With PET-OMAD-S (machine-learned potential), we obtain for a Ti-for-Nb substitution (14-fold site) in N1 Nb3 (Pnma) (1 in 24) an energy of substitution of -0.46 eV.
Calculations on a Re-for-W substitution (next to 3 Mo, 4 Ta and 7 W) in Mo1 Ta2 W4 (R-3m) (1 in 16) with PBEsol yield an energy of substitution of -0.32 eV.
With PBEsol, we obtain for a Na-for-Sn substitution in Sn1 Ti3 (Pm-3m) (1 in 8) an energy of substitution of 3.70 eV.
With r2SCAN-L, we obtain for Au substituting for Ru in Ru2IrCuAl2 (P4/mmm) (1 in 8) (remark: doubtful: it includes the strain energy of another functional's geometry) an energy of substitution of -0.17 eV.
With PBEsol, we obtain for a Co-for-Ru substitution in Al1 Mn1 Ni1 Ru1 (F-43m) (1 in 8) an energy of substitution of -0.12 eV.
Calculations on an As-for-Ge substitution in Ge1 Pd1 Pt1 (P63mc) (1 in 12) with optPBE-vdW (remark: doubtful: it includes the strain energy of another functional's geometry) yield an energy of substitution of 0.56 eV.
Calculations on Al substituting for Zn in BaAuZn2Si (I4mm) (1 in 10) with PET-OMAD-S (machine-learned potential) yield an energy of substitution of -0.29 eV.
With MS-PBEl, we obtain for a Li-for-Si substitution (site 2 of 2) in kyanite (Al2SiO5) (1 in 8) (remark: doubtful: it includes the strain energy of another functional's geometry) an energy of substitution of 8.81 eV.
Calculations on Mn substituting for Y in Y2C3N6 (C2/m) (1 in 6) with PET-OMat-S (machine-learned potential) yield an energy of substitution of 6.05 eV.
Calculations on a Se-for-S substitution in Ag2 Au1 S2 (I4/mmm) (1 in 10) with HSE06+D3(BJ) yield an energy of substitution of 0.16 eV.
Calculations on Al substituting for Zn (site 3 of 4) in Zn2SSe (Pmc21) (1 in 16) with PBEsol yield an energy of substitution of 1.03 eV.
Calculations on Bi substituting for Se (site 2 of 2) in Cu2Al2Se3Te (C2) (1 in 12) with r²SCAN yield an energy of substitution of 2.66 eV.
Calculations on Al substituting for In (next to 2 As and 2 P) in In2Ga4PAs5 (Cm) (1 in 6) with r2SCAN+SOC (remark: doubtful: it includes the strain energy of another functional's geometry) yield an energy of substitution of -0.56 eV.
Calculations on a Sr-for-K substitution (9-fold site) in Br3 In1 K1 (P-3) (1 in 8) with r2SCAN+D3(BJ)-ATM (remark: doubtful: it includes the strain energy of another functional's geometry) yield an energy of substitution of -0.80 eV.
With PET-MAD-S 1.6 (machine-learned potential), we obtain for a Sb-for-Ge substitution in A15 Cr3Ge (1 in 8) an energy of substitution of 1.45 eV.
Calculations on a N-for-S substitution (next to 2 Nb and 1 Ta) in a sheet of Hf1 Nb2 S8 Ta1 (1 in 24) with PBEsol yield an energy of substitution of 0.66 eV.
Calculations on a Pb-for-In substitution in In2 Mg1 Rh3 (P4/mmm) (1 in 8) with r²SCAN yield an energy of substitution of 1.24 eV.
With PBEsol, we obtain for a Co-for-Ni substitution in Ni2 Si2 Zr1 (I4/mmm) (1 in 10) an energy of substitution of 0.17 eV.
With r2SCAN+SOC, we obtain for Bi substituting for Sb (6-fold site) in YPd6Sb4 (P-6m2) (1 in 12) (remark: doubtful: it includes the strain energy of another functional's geometry) an energy of substitution of 0.73 eV.
With HSE06, we obtain for an As-for-Si substitution (site 13 of 13) in C1 Ge2 Si13 (Cm) (1 in 39) (remark: doubtful: it includes the strain energy of another functional's geometry) an energy of substitution of 0.19 eV.
Calculations on a P-for-Te substitution (site 1 of 4) in Cd3 S1 Te2 (P1) (1 in 8) with PET-OMAD-S (machine-learned potential) yield an energy of substitution of 1.20 eV.
Calculations on a Cr-for-Mo substitution (next to 6 S) in Mo3 Nb1 S7 Se1 (Pm) (1 in 6) with r²SCAN (remark: doubtful: it includes the strain energy of another functional's geometry) yield an energy of substitution of 0.90 eV.
Calculations on a Hg-for-In substitution in Au5 In1 (P4/mmm) (1 in 4) with r²SCAN yield an energy of substitution of 0.71 eV.
With AM05, we obtain for Au substituting for Pt in L12 Fe3Pt (Pm-3m) (1 in 8) (remark: doubtful: it includes the strain energy of another functional's geometry) an energy of substitution of 0.69 eV.